Formula & Space group & Method & Result & measured \\
\hline
Ag2GeTe2S & Cmc21 & GW (G0W0 from HSE06) & theoretical band gap 0.99 eV & - \\
manganese aluminum & No. 129 & DFT (r2SCAN) & Curie Weiss temperature -872 K & MnAl (phase not stated): Curie-Weiss temperature = 646 K (approximate) \\
LaCo2 & P6/mmm & r²SCAN+SOC & magnetic anisotropy constant -0.70 MJ/m³; magnetic anisotropy energy -0.13 meV per magnetic atom & - \\
Tl2HgTcCl8 & P-1 & r²SCAN+rVV10 & field gradient Vzz (Hg) -59.5 ×10²¹ V/m²; field gradient's asymmetry (Hg) 0.24; quadrupole coupling size (Hg) 556 MHz; highest NQR line (Hg) 281 MHz & - \\